Simulation summary

| Compound | Space group | Method | Result |
|---|---|---|---|
| ReLaBaN4 | P21/m | HSE06 | calculated smallest direct gap 3.28 eV; calculated electronic band gap Eg with SOC included 3.26 eV; calculated lowest direct energy gap with spin–orbit effects 3.28 eV |
| OsCsO4 | I41/a | r2SCAN | nearest-neighbour bond length d(Os–O) 1.74 angstrom; nearest-neighbour bond length d(Cs–O) 3.12 angstrom |
| C7H10F6O4 | C2/c | r2SCAN+rVV10 | C 2p electron count per atom (filled states) 2.3; C 2p-band center vs. VBM (occupied states) -5.11 eV; H 1s electron count per atom (filled states) 0.7; H 1s-band center vs. VBM (occupied states) -4.98 eV; O 2p electron count per atom (filled states) 4.6; O 2p-band center vs. VBM (occupied states) -3.16 eV |
| InSe3 | P1 | r2SCAN+rVV10 | compression modulus 20 GPa |